Crystal & Space group & Case & Functional & Remark & Surface energy per unit area [J/m2] & measured \\
\hline
ScInO3 & C2/m & (100) surface, 11.5 Å film & GGA-PBEsol & doubtful: it includes the strain energy of another functional's geometry & 1.10 & - \\
(010) orthorhombic MgZn₂O₃ surface & Imm2, orthorhombic & 19.6 Å thin film & r²SCAN & - & 1.17 & - \\
(112̄0) rhombohedral ordered Cd₀.₆Zn₀.₄S₀.₆Se₀.₄ surface & R3m, rhombohedral & 8.1 Å thin film & AM05 & doubtful: it includes the strain energy of another functional's geometry & 0.34 & - \\
(112̄0) trigonal Ga₃AsSb₂ surface & P3m1, trigonal & 8.6 Å thin film & GGA-PBEsol & doubtful: it includes the strain energy of another functional's geometry & 0.57 & - \\
(101̄0) trigonal potassium aluminium molybdate surface & P3̄m1, trigonal & 9.7 Å thin film & r²SCAN & doubtful: it includes the strain energy of another functional's geometry & 2.14 & - \\
(100) theta-aluminum(III) oxide surface & C2/m, monoclinic & 17.4 Å thin film & DFT-LDA & doubtful: it includes the strain energy of another functional's geometry & 0.98 & Al2O3 (phase not stated): mean surface energy = 0.905 J/m² (face) \\
(010) monoclinic ordered AlAs₀.₅Sb₀.₅ surface & Cm, monoclinic & 13.2 Å thin film & DFT-LDA & doubtful: it includes the strain energy of another functional's geometry & 0.74 & - \\
(112̄0) trigonal VCrMo₂N₄ surface & P3̄m1, trigonal & 4.2 Å thin film & GGA-PBE & doubtful & 2.33 & - \\